Simulation summary

[PBEsol on HSE06 geometries] alpha-quartz silica (space group P3₂21), copper–zirconium complex (Cuᵢ–Zr(Si)), charge 0, spin 1/2, about C1 symmetry, nucleus: Cu with 3 O at 2.13 to 2.44 Å and 1 Zr at 2.61 Å, part of the defect and with the most spin (remark: transition-metal guests' couplings missed their lab check; this charge is never the stable one; the orbital term is left out, and may be large): ⁶³Cu anisotropic hyperfine constant b (A∥ = a + 2b) = 21.3 MHz